Within r2SCAN on HSE06 geometries, a defect pair of lanthanum replacing hafnium and fluorine replacing oxygen in ordered Hf0.5Zr0.5O2 (space group Pc, monoclinic) (polar orthorhombic phase, Hf and Zr in alternate (001) planes, charge -1, spin 1/2, on the O site with 1 Hf and 2 Zr at a mean 2.11 Å, about C1 symmetry, nucleus: Zr with 7 O at 2.07 to 2.21 Å, 3.31 Å from the atom with the most spin) (remark: hardly checked against measurements for such a metal; much of the isotropic part may be the PAW potential's error; the isotropic part is numerically unsure by about 3 MHz; the orbital term is left out, and may be large; the isotropic part lacks core polarization; in a test radical the isotropic part was over 25% off the all-electron value) is found to have an isotropic component of the ⁹¹Zr hyperfine tensor of 19.0 MHz.
Within PBEsol on HSE06 geometries, a defect pair of fluorine replacing oxygen and chlorine replacing oxygen in monoclinic ZrO2 (space group P2_1/c, monoclinic) (charge +1, spin 1/2, on the O site with 3 Zr at a mean 2.09 Å and the O site with 3 Zr at a mean 2.09 Å, about C1 symmetry, nucleus: Zr with 7 O at 2.05 to 2.28 Å, 3.18 Å from the atom with the most spin) (remark: hardly checked against measurements for such a metal; much of the isotropic part may be the PAW potential's error; the isotropic part is numerically unsure by about 3 MHz; the orbital term is left out, and may be large; the isotropic part lacks core polarization) is found to have an isotropic component of the ⁹¹Zr hyperfine tensor of 18.1 MHz.
Lu on Hf's site next to Zr on Hf's site in monoclinic HfO2 (space group P21/c) (charge 0, spin 1/2, about C1 symmetry, nucleus: Zr with 7 O at 2.01 to 2.27 Å, part of the defect, 3.8 Å from the atom with the most spin) was studied in r2SCAN on HSE06 geometries (remark: the isotropic part is numerically unsure by about 3 MHz; the isotropic part lacks core polarization; in a test radical the isotropic part was over 25% off the all-electron value), where its isotropic component of the ⁹¹Zr hyperfine tensor equals 0.70 MHz.
A silicon-site vacancy in zircon-type ZrSiO4 (charge 0, spin 1, about C1 symmetry, nucleus: Zr with 8 O at 2.03 to 2.46 Å, 3.39 Å from the atom with the most spin) was studied in HSE06 hybrid DFT (remark: a lower, rearranged state exists; the state is in doubt; the isotropic part is numerically unsure by about 3 MHz; the isotropic part lacks core polarization), where its isotropic component of the ⁹¹Zr hyperfine tensor equals -2.92 MHz.